Computed values

We ran HISS on amorphous gallium zinc oxide (1:1 Ga:Zn) with one O replaced by N (at an O site originally bonded to Ga at 1.85 Å, Ga at 1.89 Å, Zn at 1.97 Å, Fermi level at the conduction band minimum, against ½N2 and ½O2) (remark: a learned potential made the glass; not checked against measurements, and a related check on crystals missed; one site in one model) and found that its E_f (q = +1) is 6.93 eV.
When atomic H coadsorbed with a pre-existing I adlayer (2.9 atoms nm⁻²) on Al-terminated Al3Ta(110) (1.4 nm² cell) is calculated with RPBE//rev-vdW-DF2 (remark: the same calculation in rev-vdW-DF2 missed its lab check on clean surfaces), the formation energy w.r.t. H2 gas is -0.21 eV and the weakening of adsorption relative to the clean surface (positive if weaker) is -0.36 eV.
We ran RPBE//rev-vdW-DF2 on atomic H coadsorbed with a pre-existing Cl adlayer (5.6 atoms nm⁻²) on Al-terminated RuAl(100) (1.07 nm² cell) (remark: the same calculation in rev-vdW-DF2 missed its lab check on clean surfaces; the search may have missed a lower arrangement of the layer) and found that its formation energy w.r.t. H2 gas is -0.19 eV and its weakening of adsorption relative to the clean surface (positive if weaker) is -0.03 eV.
When near-interface Sc_Al in an a-Al2O3/a-InGa3Zn2O8 stack (0.1 Å into the amorphous InGa3Zn2O8 from interface 1, at a site bonded to 5 O, Fermi level at the VBM of amorphous InGa3Zn2O8, against hcp Sc and fcc Al) is calculated with HISS (remark: one site in one model; a hybrid's energy for a metal is a doubtful reference; not checked against measurements), the E_f (q = 0) is -0.58 eV.